[r²SCAN+rVV10] Tl3AcSc2Te6 [C2/m]: calculated VBM–CBM gap = 0.6 eV
[r²SCAN] MgTi4InC2 [P-6m2]: reflection dip wavelength λ_dip = 440 nm, reflectivity at the dip wavelength = 40 %
[HSE] MnMo2O8 [P-1]: calculated Eg^dir = 3.38 eV
[r²SCAN] K2LiPt2O6 [C2/m]: density of states at the Fermi level = 0.48 per eV per atom